Within r²SCAN+rVV10, the reaction LaBr* + 2 F* → La vacancy + LaF2Br(g) at a top La atom (originally bonded to 9 F) on LaF3(0001) (simulation cell with a 1.33 nm² cross-section parallel to the surface) (remark: not checked against measurements) is found to have an energy change on desorption of the etch product of 6.45 eV. The reaction Al(CO)* + 3 F* → Al vacancy + AlF3(CO)(g) at a top Al atom (originally bonded to 5 F) on α-AlF3(01-12), 5c site (simulation cell with a 1.92 nm² cross-section parallel to the surface) was studied in rev-vdW-DF2//r²SCAN+rVV10 (remark: not checked against measurements), where its energy change on desorption of the etch product equals 4.99 eV. The reaction HfCl4* → Hf vacancy + HfCl4(g) at a top Hf atom (originally bonded to 5 F and 1 O) on amorphous HfO2 surface with an F coverage of 6.7 nm⁻² (simulation cell with a 1.19 nm² cross-section parallel to the surface) was studied in HSE06-D3(BJ)//r²SCAN+rVV10 (remark: not checked against measurements; a state may be metastable; one patch of a glass that a learned potential made; the surface is metastable, as it has a lower form), where its energy change on desorption of the etch product equals 4.11 eV. The reaction In(Me2amd)* + 2 F* → In vacancy + InF2(Me2amd)(g) (Me2amd = N,N'-dimethylacetamidinate) at a top In atom (originally bonded to 3 O and 3 F) on bixbyite-structure In2O3(111) fluorinated to 3.4 F per nm² (simulation cell with a 1.78 nm² cross-section parallel to the surface) was studied in HSE06-D3(BJ)//r²SCAN+rVV10 (remark: not checked against measurements; a state may be metastable), where its energy change on desorption of the etch product equals 5.38 eV. Within ωB97M-V//r²SCAN+rVV10, the reaction ZrCl3* + F* → Zr vacancy + ZrFCl3(g) at a top Zr atom (originally bonded to 6 F) on amorphous ZrF4 (simulation cell with a 1.39 nm² cross-section parallel to the surface) (remark: not checked against measurements; a state may be metastable; one site of one small amorphous model) is found to have an energy change on desorption of the etch product of 1.97 eV. The reaction ScI3* → Sc vacancy + ScI3(g) at a top Sc atom (originally bonded to 5 F) on fivefold site of ScF3(100) (simulation cell with a 1.62 nm² cross-section parallel to the surface) was studied in ωB97M-V//r²SCAN+rVV10 (remark: not checked against measurements; a state may be metastable; the vacancy's form may be peculiar to r2SCAN+rVV10), where its energy change on desorption of the etch product equals 4.87 eV. The reaction Hf(acnac)2* + 2 F* → Hf vacancy + HfF2(acnac)2(g) (acnac = 4-iminopent-2-en-2-olate) at a top Hf atom (originally bonded to 6 F) on HfF4(100) (simulation cell with a 1.52 nm² cross-section parallel to the surface) was studied in r²SCAN+rVV10 (remark: not checked against measurements; a state may be metastable), where its energy change on desorption of the etch product equals 4.10 eV. The reaction Hf(HCOO)3* + F* → Hf vacancy + HfF(HCOO)3(g) at a top Hf atom (originally bonded to 6 F) on HfF4(100) (simulation cell with a 1.52 nm² cross-section parallel to the surface) was studied in HSE06-D3(BJ)//r²SCAN+rVV10 (remark: not checked against measurements), where its energy change on desorption of the etch product equals 4.82 eV. The reaction Ti(CH3)* + 3 F* → Ti vacancy + TiF3(CH3)(g) at a top Ti atom (originally bonded to 4 O and 2 F) on fluorinated anatase TiO2(101), with 10.3 F per nm² (1.16 nm² cell) was studied in HSE06-D3(BJ)//r²SCAN+rVV10 (remark: not checked against measurements; a state may be metastable), where its energy change on desorption of the etch product equals 3.81 eV. Within rev-vdW-DF2//r²SCAN+rVV10, the reaction Al(Me2amd)* + 2 F* → Al vacancy + AlF2(Me2amd)(g) (Me2amd = N,N'-dimethylacetamidinate) at a top Al atom (originally bonded to 4 F and 2 O) on amorphous AlOF (reconstructed surface, 1.39 nm² cell) (remark: not checked against measurements; one site of one small amorphous model) is found to have an energy change on desorption of the etch product of 4.66 eV. The reaction CuCl2(N2H4)* → CuCl2(N2H4)(g) at the added Cu atom (originally bonded to 3 Cu) on Cu(111) carrying one adatom (simulation cell with a 1.37 nm² cross-section parallel to the surface) was studied in RPBE//r²SCAN+rVV10 (remark: not checked against measurements), where its energy change on desorption of the etch product equals 1.15 eV. The reaction Zr(TMEDA)* + 4 F* → Zr vacancy + ZrF4(TMEDA)(g) (TMEDA = tetramethylethylenediamine) at a top Zr atom (originally bonded to already come out onto the surface, 6.4 Å from its site, and has 6 F) on fluorinated monoclinic ZrO2(-111), with 18.0 F per nm² (in a rebuilt form of the surface, 1.33 nm² cell) was studied in HSE06-D3(BJ)//r²SCAN+rVV10 (remark: not checked against measurements; the surface has many rebuilt forms, and lower ones may exist; the surface is metastable, as it has a lower form), where its energy change on desorption of the etch product equals 3.12 eV. The reaction Co(PF3)2* → Co(PF3)2(g) at the added Co atom (originally bonded to 3 Co) on Co(0001) carrying one adatom (simulation cell with a 1.31 nm² cross-section parallel to the surface) was studied in r²SCAN+rVV10 (remark: not checked against measurements; a state may be metastable), where its energy change on desorption of the etch product equals 3.98 eV. Within r²SCAN+rVV10, the reaction Hf(HCOO)4* → Hf vacancy + Hf(HCOO)4(g) at a top Hf atom (originally bonded to already come out onto the surface, 6.3 Å from its site, and has 6 F) on fluorinated m-HfO2(-111), F areal density 18.3 × 10¹⁴ cm⁻² (reconstructed surface, 1.31 nm² cell) (remark: not checked against measurements; the surface has many rebuilt forms, and lower ones may exist; the surface is metastable, as it has a lower form) is found to have an energy change on desorption of the etch product of 4.51 eV. The reaction AlCl2* + F* → Al vacancy + AlFCl2(g) at a top Al atom (originally bonded to 3 O and 3 F) on fluorinated α-phase Al2O3(0001) with 15.3 F per square nanometre (simulation cell with a 1.37 nm² cross-section parallel to the surface) was studied in rev-vdW-DF2//r²SCAN+rVV10 (remark: not checked against measurements; a state may be metastable), where its energy change on desorption of the etch product equals 2.11 eV. The reaction Li(CO)2* + F* → Li vacancy + LiF(CO)2(g) at a top Li atom (originally bonded to 5 F) on LiF(100) (simulation cell with a 1.18 nm² cross-section parallel to the surface) was studied in r²SCAN+rVV10 (remark: not checked against measurements; a state may be metastable), where its energy change on desorption of the etch product equals 2.01 eV. The reaction Cu(NH3)* + 2 Cl* → Cu vacancy + CuCl2(NH3)(g) at a top Cu atom (originally bonded to 4 Cl) on CuCl2(001) (simulation cell with a 1.67 nm² cross-section parallel to the surface) was studied in r²SCAN+rVV10 (remark: not checked against measurements; a lower magnetic state may exist), where its energy change on desorption of the etch product equals 2.41 eV. Within RPBE//r²SCAN+rVV10, the reaction In(NMe2)2* + F* → In vacancy + InF(NMe2)2(g) at a top In atom (originally bonded to 6 F) on InF3(01-12) (simulation cell with a 1.17 nm² cross-section parallel to the surface) (remark: not checked against measurements) is found to have an energy change on desorption of the etch product of 2.07 eV. Within rev-vdW-DF2//r²SCAN+rVV10, the reaction NiCl* + F* → Ni vacancy + NiFCl(g) at a top Ni atom (originally bonded to 5 F) on NiF2(110) (1.20 nm² cell) (remark: not checked against measurements; a state may be metastable; its electronic state is in doubt) is found to have an energy change on desorption of the etch product of 3.68 eV. The reaction Zn(CO)2* + 2 Cl* → Zn vacancy + ZnCl2(CO)2(g) at a top Zn atom (originally bonded to 4 Cl) on (100)-oriented δ-ZnCl2 surface (simulation cell with a 1.82 nm² cross-section parallel to the surface) was studied in RPBE//r²SCAN+rVV10 (remark: not checked against measurements; a state may be metastable), where its energy change on desorption of the etch product equals 0.27 eV. Within r²SCAN+rVV10, the reaction La(acac)2* + Cl* → La vacancy + LaCl(acac)2(g) at a top La atom (originally bonded to 8 Cl) on LaCl3(10-10) (simulation cell with a 1.96 nm² cross-section parallel to the surface) (remark: not checked against measurements) is found to have an energy change on desorption of the etch product of 4.57 eV. The reaction Sn(hfac)* + 3 F* → Sn vacancy + SnF3(hfac)(g) at a top Sn atom (originally bonded to 5 O and 1 F) on fluorinated rutile SnO2(110), with 9.3 F per nm² (1.29 nm² cell) was studied in HSE06-D3(BJ)//r²SCAN+rVV10 (remark: not checked against measurements; sensitive to the slab's thickness), where its energy change on desorption of the etch product equals 5.18 eV. The reaction HfCl4* → Hf vacancy + HfCl4(g) at a top Hf atom (originally bonded to 6 F) on amorphous HfOF2 (simulation cell with a 1.39 nm² cross-section parallel to the surface) was studied in RPBE//r²SCAN+rVV10 (remark: not checked against measurements; a state may be metastable; one site of one small amorphous model), where its energy change on desorption of the etch product equals -0.55 eV. Within RPBE//r²SCAN+rVV10, the reaction GaI3* → Ga vacancy + GaI3(g) at a top Ga atom (originally bonded to 5 F) on fivefold site of GaF3(01-12) (simulation cell with a 2.01 nm² cross-section parallel to the surface) (remark: not checked against measurements; a state may be metastable) is found to have an energy change on desorption of the etch product of 0.53 eV. Within HSE06-D3(BJ)//r²SCAN+rVV10, the reaction Zn(tfac)2* → Zn vacancy + Zn(tfac)2(g) (tfac = trifluoroacetylacetonate) at a top Zn atom (originally bonded to 4 F and 1 O) on fluorinated ZnO(10-10) in the wurtzite structure, 11.9×10¹⁴ F/cm² (simulation cell with a 1.34 nm² cross-section parallel to the surface) (remark: not checked against measurements; the surface is metastable, as it has a lower form) is found to have an energy change on desorption of the etch product of 2.18 eV. Within ωB97M-V//r²SCAN+rVV10, the reaction Mg(CF3COO)2* + 2 H* (on O) → Mg vacancy holding 2 H + Mg(CF3COO)2(g) at a top Mg atom (originally bonded to 5 O) on bare MgO(100) surface (simulation cell with a 1.41 nm² cross-section parallel to the surface) (remark: not checked against measurements; a state may be metastable) is found to have an energy change on desorption of the etch product of 3.72 eV. Within ωB97M-V//r²SCAN+rVV10, the reaction Zn(Me2amd)* + F* → Zn vacancy + ZnF(Me2amd)(g) (Me2amd = N,N'-dimethylacetamidinate) at a top Zn atom (originally bonded to 5 F) on ZnF2(110) (1.65 nm² cell) (remark: not checked against measurements) is found to have an energy change on desorption of the etch product of 3.97 eV. Within r²SCAN+rVV10, the reaction Ga(py)* + 3 F* → Ga vacancy + GaF3(py)(g) (py = pyridine) at a top Ga atom (originally bonded to 3 F and 2 O) on (010) surface of fluorinated β-Ga2O3, 11.6 F atoms/nm² (simulation cell with a 1.37 nm² cross-section parallel to the surface) (remark: not checked against measurements; the surface is metastable, as it has a lower form) is found to have an energy change on desorption of the etch product of 5.26 eV. Within HSE06-D3(BJ)//r²SCAN+rVV10, the reaction Co(OCH3)* + Cl* → Co vacancy + CoCl(OCH3)(g) at a top Co atom (originally bonded to 5 Cl) on CoCl2(10-14) (simulation cell with a 1.49 nm² cross-section parallel to the surface) (remark: not checked against measurements) is found to have an energy change on desorption of the etch product of 3.25 eV. The reaction Mg(OiPr)2* → Mg vacancy + Mg(OiPr)2(g) at a top Mg atom (originally bonded to 5 Cl) on MgCl2(10-14) (1.56 nm² cell) was studied in RPBE//r²SCAN+rVV10 (remark: not checked against measurements), where its energy change on desorption of the etch product equals 1.98 eV. Within rev-vdW-DF2//r²SCAN+rVV10, the reaction Ni(OiPr)* + Cl* → Ni vacancy + NiCl(OiPr)(g) at a top Ni atom (originally bonded to 5 Cl) on NiCl2(10-14) (simulation cell with a 1.44 nm² cross-section parallel to the surface) (remark: not checked against measurements) is found to have an energy change on desorption of the etch product of 2.56 eV. The reaction YCl3* → Y vacancy + YCl3(g) at a top Y atom (originally bonded to 3 O and 3 F) on bixbyite-structure Y2O3(111) fluorinated to 3.1 F per nm² (simulation cell with a 1.94 nm² cross-section parallel to the surface) was studied in HSE06-D3(BJ)//r²SCAN+rVV10 (remark: not checked against measurements; a state may be metastable), where its energy change on desorption of the etch product equals 8.84 eV.